{"compound": "BaSrAl4O8", "space_group": "Imm2, #44", "method": "r2SCAN meta-GGA", "ΔHf [eV per atom]": -3.34}